PBE0-D3(BJ)/SMD//B3LYP-D4 predicts that Ti–O bond cleavage by F⁻ in the titanium silicate cluster model Ti(OH)$_3$-OSi(OH)$_3$ in aqueous solution (3 extra explicit H2O, [etchant] = 1 M, incoming ligand coordinates to the metal first) (remark: this method missed its lab check; the change with temperature is unreliable; the metal has fewer neighbors than in many solids, so may react far more easily than its film; the metal may hold too few waters; ωB97M-V's barriers on metals are below measured ones; forms with a further bridge, which can be much lower, were left out) has a log10 k (Eyring, per bond, k in s⁻¹, 80 °C, 1 M etchant) of 5.8.

PBE0-D3(BJ)/SMD//B3LYP-D4 gives the aqueous cleavage of the Ge-N bond of Ge(OH)3-NHGeH3 (a cluster model of germanium oxynitride) by HF (associative pathway, 3 additional explicit waters, etchant concentration 1 mol/L) (remark: this method missed its lab check; the change with temperature is unreliable) a log10 k (Eyring, per bond, k in s⁻¹, 80 °C, 1 M etchant) of 7.2.

PBE0-D3(BJ)/SMD//B3LYP-D4 gives the aqueous oxidation of the Ge-Si bond of GeH-Si at a corner of a ten-atom cage cut from silicon and capped with H, as on a (111) face, with Si elsewhere (a cluster model of SiGe) by HO2⁻ (3 additional explicit water molecules, 1 M etchant, stepwise oxidation) (remark: this method missed its lab check; the change with temperature is unreliable; ωB97M-V's barriers for Ge and SiGe are far above those from measured etch rates) a log10 k (Eyring, per bond, k in s⁻¹, 80 °C, 1 M etchant) of 4.7.

ωB97M-V/C-PCM//B3LYP-D4 gives the breaking of the Ge–H bond in Ge(OH)$_3$-H by aqueous HF$_2$⁻ (associative pathway, 3 additional explicit waters, etchant concentration 1 mol/L) (remark: this method missed its lab check; the change with temperature is unreliable; ωB97M-V's barriers for Ge and SiGe are far above those from measured etch rates) a log10 k (Eyring, per bond, k in s⁻¹, 80 °C, 1 M etchant) of -4.5.

PBE0-D3(BJ)/SMD//B3LYP-D4 gives Si-Si bond cleavage in Si(OH)$_2$F-SiH$_3$ (a cluster model of silicon) by OH⁻ in aqueous solution (associative pathway, 3 additional explicit waters, etchant concentration 1 mol/L) (remark: this method missed its lab check; the change with temperature is unreliable) a log10 k (Eyring, per bond, k in s⁻¹, 80 °C, 1 M etchant) of 5.2.

ωB97M-V/C-PCM//B3LYP-D4 predicts that the aqueous cleavage of the Si-Cl bond of SiH(SiH3)2-Cl (a cluster model of silicon after a halogen's etch) by F⁻ (3 further explicit waters, etchant at 1 mol/L, associative path) (remark: this method missed its lab check; the change with temperature is unreliable; rough, as its top isn't a saddle) has a log10 k (Eyring, per bond, k in s⁻¹, 80 °C, 1 M etchant) of 5.9.

PBE0-D3(BJ)/SMD//B3LYP-D4 gives the aqueous cleavage of the Si-O bond of SiF3-OSiH3 (a cluster model of SiO2) by H3PO4 (3 further explicit waters, etchant at 1 mol/L, associative path) (remark: this method missed its lab check; the change with temperature is unreliable) a log10 k (Eyring, per bond, k in s⁻¹, 80 °C, 1 M etchant) of 3.4 and a log10 k (Eyring, per bond, k in s⁻¹, 160 °C, 1 M etchant) of 3.1.

LC-ωPBE-D3(BJ)/SMD//B3LYP-D4 gives rupture of the silicon–carbon bond of the low-k organosilicate model compound Si(OSiH$_3$)$_3$-CH$_3$ by HF in an aqueous medium (reactants plus 3 explicit H2O, etchant conc. 1 M, direct non-adduct route) (remark: this method missed its lab check; the change with temperature is unreliable) a log10 k (Eyring, per bond, k in s⁻¹, 80 °C, 1 M etchant) of -15.2.

LC-ωPBE-D3(BJ)/SMD//B3LYP-D4 gives HF attack on SiCl$_2$(OH)-Cl with Si–Cl cleavage in water (associative pathway, 3 additional explicit waters, etchant concentration 1 mol/L) (remark: this method missed its lab check; the change with temperature is unreliable) a log10 k (Eyring, per bond, k in s⁻¹, 80 °C, 1 M etchant) of 4.1.

PBE0-D3(BJ)/SMD//B3LYP-D4 predicts that the cleavage of the Al–N bond by aqueous F⁻ in the Al(OH)$_2$(H$_2$O)-NHAl(OH)$_2$(H$_2$O) cluster model of AlN (3 extra explicit H2O, [etchant] = 1 M, incoming ligand coordinates to the metal first) (remark: this method missed its lab check; the change with temperature is unreliable; the metal has fewer neighbors than in many solids, so may react far more easily than its film; the metal may hold too few waters; ωB97M-V's barriers on metals are below measured ones; forms with a further bridge, which can be much lower, were left out) has a log10 k (Eyring, per bond, k in s⁻¹, 80 °C, 1 M etchant) of 4.6.

ωB97M-V/C-PCM//B3LYP-D4 predicts that the aqueous cleavage of the Si-Si bond of Si(OH)3-SiH3 (a cluster model of silicon) by HF with H3O⁺ (3 further explicit waters, etchant at 1 mol/L, its parts already together, associative path) (remark: this method missed its lab check; the change with temperature is unreliable) has a log10(k$_{Eyring}$/s⁻¹) per bond at 80 °C with 1 mol/L pre-associated etchant of -6.4.

r²SCAN-D4/SMD//B3LYP-D4 predicts that the aqueous cleavage of the Si-H bond of Si(OSiH3)(SiH3)2-H (a cluster model of silicon's native oxide) by HF2⁻ (3 further explicit waters, etchant at 1 mol/L, associative path) (remark: this method missed its lab check; the change with temperature is unreliable; rough, as its top isn't a saddle) has a log10 k (Eyring, per bond, k in s⁻¹, 80 °C, 1 M etchant) of -1.4.